First-principles data

We ran scalar-relativistic LDA on the Tc + Pb system (two neutral atoms in free space) (most stable electronic state found, E = 0 for the dissociated atoms) (remark: not checked against measurements; lacks spin-orbit coupling, which matters here) and found that its interatomic potential energy U(r) at r = 1.8 Å is 6.926 eV, its interatomic potential energy U(r) at r = 2 Å is 0.107 eV, its interatomic potential energy U(r) at r = 2.2 Å is -2.781 eV and its interatomic potential energy U(r) at r = 2.4 Å is -3.717 eV.